Computed values

* TiPt2Al4 (R-3m): DFT-PBEsol elastic constant C13 94.43 GPa, elastic constant C33 243.2 GPa, elastic constant C44 63.04 GPa, largest spin moment on one atom 0.499 μB, Poisson's ratio (Hill average) 0.308, longitudinal speed of sound in a polycrystal 5.450 km/s
* CuTi2Sb3 (copper titanium antimonide) (P-4m2), Ge dopant on a Sb site (Ge_Sb) (5-fold site), 1 out of 12: DFT-r2SCAN (remark: doubtful: the result may have an error that comes from the set-up or the analysis) mean distance from the doped site to its 5 nearest neighbours 2.743 Å
* Ag2CdSiS3Se (Cm), (010) face, 15.7 Å slab: r2SCAN+rVV10 electron affinity 4.47 eV
* Sr2NiSi3 (strontium nickel silicide) (Pmm2): DFT-PBEsol density of states within about 0.4 eV of the Fermi level 0.429 states/eV per atom
* HfO2 (hafnium oxide) (Pca21), (110) face, 10.9 Å slab: DFT-HSE06 calculated band gap 5.19 eV; vs measured: bulk HfO2 (phase not stated): band gap = 5.68 eV
* BaAgI3 (barium silver iodide) (C2/m), (001) face, 15.2 Å slab: DFT-r2SCAN surface energy 0.18 J/m2
* YZnGa5 intermetallic (P4/mmm): DFT-PBEsol density of states within about 0.4 eV of the Fermi level 0.343 states/eV per atom
* Ta5Mo intermetallic (P4/mmm), (110) face, 6.9 Å slab: DFT-HSE06 work function 4.86 eV
* CuAsSe2, (100) film, about 8 Å thick (on the ordered crystal's own axes), with P for the outermost As: DFT (LDA) ionization energy 5.34 eV
* Cd5S3Se2 (C2), neutral vacant S site (Va_S) (site 2 of 2), 30-atom host supercell: GW (G0W0 from r2SCAN) calculated widest gap near the Fermi level 2.409 eV, calculated gap between filled and empty levels 2.409 eV
* La6AgIn5, (010) film, about 8 Å thick ({110} on the underlying cubic axes), with Sn for the outermost In: DFT-r2SCAN density of states within about 0.2 eV of the Fermi level 1.054 states/eV per atom
* Ni3In (P63/mmc), Bi substituting for Ni, 1 in 18: DFT-r2SCAN net spin moment of the cell 0.000 μB, largest spin moment on one atom 0.000 μB
* SrMgPdGe2 (strontium magnesium palladium germanide) (I-4m2), (100) face, 8.6 Å slab: DFT-PBEsol work function 3.54 eV
* L12 MnPd3, (111) face, 4.4 Å slab: DFT-r2SCAN largest spin moment on one atom 4.225 μB
* CaScSn6 (P4/mmm): optB88-vdW density of states within about 0.4 eV of the Fermi level 0.457 states/eV per atom
* Ta2Re2W3 intermetallic (Cm): DFT-r2SCAN mean distance from W to its 8 nearest neighbours 2.749 Å, mean distance from Re to its 8 nearest neighbours 2.746 Å
* TiNi3Zn2 intermetallic (P-3m1): r2SCAN+rVV10 density of states within about 0.4 eV of the Fermi level 0.657 states/eV per atom
* MgCdSeTe (R3m), (11-20) surface, 11.0 Å film: DFT-HSE06 electron affinity 3.48 eV
* MgHgZn2Te4 (magnesium mercury zinc telluride) (P3m1), (11-20) face, 11.0 Å slab: DFT-PBEsol electron affinity 3.78 eV
* Be2SiCN4 (I-4): DFT-PBEsol hole mass (harmonic mean over directions) 0.665 m_e, energy of mixing from BeCN2 and BeSiN2 in the I-42d structure 71.78 meV/atom
* HfZr3S8 (hafnium zirconium sulfide) (P2/m), 2D sheet, N = 2 layers: rVV10 hole mass (harmonic mean over directions) 0.275 m_e
* SrScP (P4/nmm), Cl substituting for P, 1 in 8: DFT-PBEsol density of states within about 0.4 eV of the Fermi level 0.895 states/eV per atom
* Sc5Ru4In intermetallic (P4/mmm): PET-MAD-S 1.6 (machine-learned potential) volume 17.5 Å³/atom
* PtSbAs (P21/c), (001) face, 6.3 Å slab: HISS work function 5.15 eV